When a surface O atom (bonded to Si, and to V of the adsorbate; level with the adsorbate-free surface's top heavy atom) beside the adsorbed product of the step O-VOCl2* + H → O-VOCl* + HCl (earlier: VOCl3 binds at O-H and loses Cl as HCl) on α-cristobalite SiO2(101) with 4.9 Q³ silanols/nm² (coverage = 0.61/nm2) is calculated with r2SCAN ΔSCF on r2SCAN+rVV10 geometries (remark: its lab check passed, but had no case like this; the product may have lower forms), the O 1s core-level binding energy (CLBE, from the surface's pre-adsorption vacuum level, aligned to one measured peak) is 536.95 eV, the O 1s CLS relative to the substrate component is -1.02 eV, the initial-state component of the O 1s binding energy shift with respect to the substrate line is -0.26 eV and the O 1s final-state shift vs. the substrate line is -0.76 eV.

We ran HISS on Sc_{Hf}–v_{O} in m-HfO2 (3-fold Hf-coordinated O site, mean distance 2.08 Å, total magnetic moment 0 μB for q = +1 and 1 μB for q = 0, metastable configuration for q = 0) (remark: from an extrapolated curve; such barriers missed their lab check, and real ones can be far lower) and found that its classical e⁻ capture barrier (CCD curve crossing, q_initial = +1) is 0.05 eV.